Computed values

Q: What does rev-vdW-DF2 give for an ordered monolayer of the alkyne C20H38 (Si-H* + R-C≡CH → Si-CH=CHR*, R = octadecyl) on H:Si(100)-(2×1) with one Si–H bond per dimer atom (molecular coverage 3.38 nm⁻², 2 per periodic cell) (remark: this kind of calculation missed its lab check; such changes were mostly too negative)?
A: The ΔWF upon coating (vacuum-level offset, band bending not included) is -0.86 eV.